r2SCAN meta-GGA predicts that orthorhombic Y3AsS6 (No. 36) has a B of 46.7 GPa.